Calculated properties

Q: What does PET-OMAD-S (machine-learned potential) give for monoclinic Ag<sub>2</sub>CuS<sub>2</sub> (space group P2<sub>1</sub>/c, #14)?
A: The average volume per atom is 17.3 Å^3/atom.

Q: What does DFT (LDA) give for CsCl-type IrAl?
A: The near-Fermi-level density of states (DOS, window half-width ≈ 0.2 eV) is 0.251 states/eV per atom.

Q: What does DFT-PBEsol give for monoclinic BaSr<sub>4</sub>O<sub>5</sub> (space group C2/m, #12)?
A: The directional harmonic mean hole mass ⟨1/m<sub>h</sub>*⟩⁻¹ is 1.386 m0.

Task: estimate the WC result for monoclinic CaGa<sub>4</sub>O<sub>7</sub> (space group C2/c, #15).
Answer: computed VBM–CBM gap 2.63 eV